Simulation summary

Task: estimate the DFT (r2SCAN) result for CsCd$_4$P$_3$ (11-20) in R-3m, #166 (4.3 Å thick film).
Answer: computed direct band gap 1.381 eV

Q: What does PET-OMat-S (machine-learned potential) give for MgIn$_2$TiN$_4$ (11-20) in P-6m2, #187 (3.5 Å thick film)?
A: The γ$_{surf}$ is 1.31 J m-2.

Q: What does DFT (PBEsol) give for Bi substituting for Se in CdZnSeTe in Pmm2 (12.5% Bi)?
A: The a-axis lattice constant is 4.270 Å, the b is 4.321 Å, the c lattice constant is 6.124 Å, the doped-site bond distance d$_{avg}$, averaged over the 4 nearest neighbours is 2.725 Å and the relative change in volume per atom is 1.583 %.

Q: What does DFT (PBEsol) give for Hf$_2$CN in Pmmn, #59?
A: The near-Fermi-level density of states (DOS, window half-width ≈ 0.2 eV) is 0.188 states/eV per atom.